Computed values

Q: What does rMS-RPBEl give for a neutral V vacancy (site 3 of 4) in V15Al (space group Pm-3m) (32-atom cell, Al-rich) (remark: doubtful: it includes the strain energy of another functional's geometry)?
A: The defect formation energy is 2.62 eV.

Q: What does r²SCAN give for a neutral F vacancy (next to 1 Al and 1 Co) in CoAl2F9 (space group P-3m1) (36-atom cell, from the pure elements) (remark: doubtful: the reference from which the result counts may be unsound)?
A: The defect formation energy is 2.05 eV.

Task: estimate the r2SCAN+SOC result for a neutral Rh-on-Cu antisite defect (site 3 of 3) in RhCu5 (space group Cmmm) (36-atom cell, Cu-rich) (remark: doubtful: it includes the strain energy of another functional's geometry).
Answer: defect formation energy 0.20 eV

Q: What does r²SCAN give for a neutral Nb-site vacancy (site 1 of 2) in niobium gallium carbide (Nb2GaC) (space group R3m) (28-atom cell, from the pure elements)?
A: The defect formation energy is 3.56 eV.

Task: estimate the GGA-PBEsol result for a neutral Al interstitial in CaAl2Si2 (space group P63/mmc) (30-atom cell, from the pure elements).
Answer: defect formation energy 0.85 eV

Q: What does GGA-PBEsol give for a neutral Nb-on-Al antisite in Nb3Ru4Al (space group P4/mmm) (32-atom cell, from the pure elements)?
A: The defect formation energy is 1.41 eV.

Task: estimate the DFT-LDA result for a neutral Ge-site vacancy (site 3 of 13) in SnGe13 (space group Cm) (42-atom cell, Ge-rich) (remark: doubtful: it includes the strain energy of another functional's geometry).
Answer: defect formation energy 2.75 eV

Task: estimate the HSE result for a neutral In-on-Nb antisite defect (site 3 of 4) in Nb15In (space group Pm-3m) (32-atom cell, Nb-rich) (remark: doubtful: it includes the strain energy of another functional's geometry).
Answer: defect formation energy 0.45 eV

Task: estimate the BEEF-vdW result for a neutral Sn-site vacancy (next to 8 In and 4 Sn) in In4Sn5 (space group I4/mmm) (27-atom cell, In-rich) (remark: doubtful: it includes the strain energy of another functional's geometry).
Answer: defect formation energy 0.20 eV

Task: estimate the GGA-PBEsol result for a neutral Al-site vacancy (site 5 of 5) in In2Al5As7 (space group Cm) (42-atom cell, from the pure elements).
Answer: defect formation energy 3.79 eV

Task: estimate the MACE-MPA-0 (machine-learned potential) result for a neutral O vacancy (site 1 of 4) in NaNbO3 (space group Pmc21) (40-atom cell, from the pure elements) (remark: doubtful: a label or description may not fit the structure that was computed).
Answer: defect formation energy 4.29 eV

Q: What does r²SCAN give for a neutral H interstitial in Sc4GaAl3N8 (space group Cm) (32-atom cell, from the pure elements)?
A: The defect formation energy is 2.03 eV.

Task: estimate the r²SCAN result for a neutral O-site vacancy (site 1 of 2) in Ba2MnReO6 (space group I4/mmm) (30-atom cell, from the pure elements) (remark: doubtful: it includes the strain energy of another functional's geometry).
Answer: defect formation energy 4.44 eV

Task: estimate the r2SCAN+D3(BJ) result for neutral F at an interstitial site in beryllium hydride (BeH2) (space group I-42d) (48-atom cell, from the pure elements).
Answer: defect formation energy -2.11 eV

Q: What does MACE-MPA-0 (machine-learned potential) give for a neutral Zn-site vacancy in Zn2Cr3GaSe8 (space group R-3m) (28-atom cell, from the pure elements) (remark: not the ground state)?
A: The defect formation energy is 1.38 eV.

Q: What does HSE give for a neutral Ir-site vacancy in IrPtCuAl (space group F-43m) (32-atom cell, from the pure elements) (remark: doubtful: it includes the strain energy of another functional's geometry)?
A: The defect formation energy is 0.69 eV.

Q: What does LAK give for a neutral Si-site vacancy (site 2 of 4) in SnSi7Ge8 (space group P-42m) (32-atom cell, from the pure elements) (remark: doubtful: it includes the strain energy of another functional's geometry)?
A: The defect formation energy is 2.90 eV.

Q: What does GGA-PBEsol give for a neutral Au vacancy (site 4 of 7) in PdAu14In (space group Amm2) (32-atom cell, from the pure elements)?
A: The defect formation energy is 0.49 eV.

Task: estimate the r2SCAN+SOC result for a neutral Cu-on-Sn antisite (next to 3 Au and 3 In) in AuCuIn2Sn4 (space group P3m1) (32-atom cell, from the pure elements).
Answer: defect formation energy 0.49 eV

Q: What does HSE give for a neutral Se vacancy in Pd3Pb2Se2 (space group R-3m) (28-atom cell, from the pure elements) (remark: doubtful: it includes the strain energy of another functional's geometry)?
A: The defect formation energy is 2.33 eV.

Q: What does r²SCAN give for neutral interstitial Cs in Cs2SiH6 (space group P-3m1) (54-atom cell, from the pure elements)?
A: The defect formation energy is 4.21 eV.

Q: What does PET-MAD-S 1.6 (machine-learned potential) give for neutral C at an interstitial site in CaLa4Se5 (space group I4/m) (30-atom cell, from the pure elements)?
A: The defect formation energy is 1.65 eV.

Task: estimate the HSE result for a neutral Pd-on-Nb antisite defect in Nb2Pd9Sb (space group P4/mmm) (24-atom cell, from the pure elements) (remark: doubtful: it includes the strain energy of another functional's geometry).
Answer: defect formation energy 0.53 eV

Task: estimate the BEEF-vdW result for a neutral Cd-site vacancy (site 2 of 2) in Cd2SnGeAs4 (space group I-4) (32-atom cell, from the pure elements) (remark: doubtful).
Answer: defect formation energy 1.90 eV